| Compound | Space group | Case | Method | Remark | Result |
|---|---|---|---|---|---|
| AlB2P3 | Cmc21 | neutral P-on-B antisite, 72-atom cell | DFT (PBE) | - | average displacement of first-nearest-neighbor atoms away from the defect site 0.219 Å; largest displacement magnitude among host-lattice atoms 0.343 Å |
| TiSi | - | thin (100)-oriented layer, ~7 Å thick, outermost Ti replaced by Hf | r2SCAN+rVV10 | - | average DOS within approximately ±0.2 eV of the Fermi level 0.451 states/eV per atom |
| RuNi(10-10) surface | #166 | film thickness 5.2 Å | DFT (PBEsol) | - | calculated electronic band gap 0.00 eV |
| AgAu | #123 | - | DFT (PBE) | - | transverse elastic wave velocity in the polycrystal 1.391 km/s; θ<sub>D</sub>^el 179.3 K; highest zone-center phonon frequency of the computed cell 161.0 cm-1 |
| HfVS<sub>4</sub> | #12 | nanosheet, 1 ML | r2SCAN meta-GGA | doubtful: it includes the strain energy of another functional's geometry | formation energy from the elements -1.35 eV atom⁻¹ |
| bcc Fe | Im-3m | (111) surface, 8.9 Å film | PBE+rVV10L | - | average DOS within approximately ±0.2 eV of the Fermi level 1.222 states/eV per atom; spin polarisation in the vicinity of the Fermi level 12.52 %; maximum atom-resolved spin moment 2.745 Bohr magnetons |
| ZnLa<sub>2</sub>TiO<sub>6</sub> | #148 | neutral O vacancy, 30-atom cell, μ<sub>i</sub> = μ<sub>i</sub>(pure element) | MACE-MPA-0 (machine-learned potential) | - | defect formation energy 5.27 eV |
| BaPbTiSnO6 | F-43m | - | MS2 | - | formation energy from the elements -2.47 eV atom⁻¹ |
| cubic RbCdF<sub>3</sub> | - | neutral Cd vacancy, 40-site supercell | HSE06 hybrid DFT | - | calculated largest spacing between adjacent energy levels near the Fermi level 4.917 eV; calculated HOMO-LUMO gap 0.020 eV; maximum atom-resolved spin moment 0.158 Bohr magnetons |
| CeSnO<sub>4</sub> | #141 | - | SevenNet-l3i5 (machine-learned potential) | - | bulk modulus B<sub>0</sub> 131 GPa |
| GeP | #12 | nanosheet, N = 3 layers | PBE+D3(BJ) | - | conduction-band effective mass 0.37 m₀ |
| Cu2Sb-type Mn<sub>2</sub>As(001) surface | - | film thickness 19.0 Å | SevenNet-l3i5 (machine-learned potential) | - | γ<sub>surf</sub> 1.21 J m-2 |
| IrCoSi<sub>2</sub> | #4 | neutral Ir vacancy, 32-atom cell, μ<sub>i</sub> = μ<sub>i</sub>(pure element) | DFT (PBEsol) | - | defect formation energy 1.41 eV |
| RuPtGeSi | #4 | neutral Ru vacancy, 32-atom cell, μ<sub>i</sub> = μ<sub>i</sub>(pure element) | DFT (PBE) | - | defect formation energy 0.95 eV |
| In4Ga2As5P | Cm | - | r2SCAN meta-GGA | - | conduction-band effective mass 0.03 m₀ |
| SnSSe | #11 | - | PET-OMat-S+D3(BJ) (machine-learned potential) | - | formation energy from the elements -0.46 eV atom⁻¹ |